First-principles data

Formula  Space group  Case  Theory  Remark  Result
cubic W  Pm-3n  Br bound to a monovacancy, the lowest of the inequivalent W sites, Br next to 10 W, including the vacancy's formation, Br taken from HBr with release of H2  PBEsol on rescaled r²SCAN geometries  not checked against measurements  E_sol (no ZPE) 4.90 eV; energy of solution corrected for zero-point vibrations using r2SCAN frequencies 4.90 eV
WN  Pm-3m  Br trapped at a vacancy of W, Br next to 3 W and 7 N, host N displaced off the lattice sites, including the vacancy's formation, Br taken from HBr with release of H2, removed W referred to the pure element  PBEsol on rescaled r²SCAN geometries  not checked against measurements  E_sol (no ZPE) 5.45 eV; energy of solution corrected for zero-point vibrations using r2SCAN frequencies 5.46 eV
Ta4N3  I4/mmm  interstitial Ge, vacancy-ordered rock-salt structure  DFT-r2SCAN  not checked against measurements; the ideal crystal is unstable in this method  dissolution energy of Ge, referenced to bulk Ge 4.48 eV
orthorhombic IrSi  Pnma  gallium replacing iridium, rich limits set by the pure elements or spontaneous vacancies, ignoring other compounds  DFT-r2SCAN  not checked against measurements  heat of solution of bulk gallium at the Ir-rich limit 1.18 eV; heat of solution of bulk gallium at the Si-rich limit -0.28 eV
orthorhombic Si2Ti  Cmcm  tantalum replacing titanium  optB86b-vdW on r²SCAN geometries  not checked against measurements  defect formation energy of dissolved Ta, chemical potentials fixed by bulk Ta and bulk Ti 0.76 eV
cubic RuSi  Pm-3m  titanium replacing ruthenium, rich limits set by the pure elements or spontaneous vacancies, ignoring other compounds  PBEsol on r²SCAN geometries  not checked against measurements  heat of solution of bulk titanium at the Ru-rich limit 0.72 eV; heat of solution of bulk titanium at the Si-rich limit -0.20 eV
Re  P63/mmc  interstitial C, most stable site, C next to 6 Re, C taken from diamond  r²SCAN+rVV10 on rescaled r²SCAN geometries  the same calculation in r2SCAN missed its lab check on heats of solution  E_sol (no ZPE) 0.15 eV
an extra Rh atom in amorphous GeSe  -  charge 0, mean over cells' lowest sites  DFT-r2SCAN  not checked against measurements; a learned potential made the glass  E_sol (ref. bulk Rh) -0.88 eV; dissolution energy with respect to a free Rh atom -6.29 eV